We ran RPBE//rev-vdW-DF2 on AlH(CH3)2I adsorbed on Al/Cu-terminated η2-CuAl(001) (axes b < c < a) (remark: the same calculation in rev-vdW-DF2 missed its lab check) and found that its ΔEf [Al(s), CH4(g), HI(g), H2(g) reference] is -0.69 eV.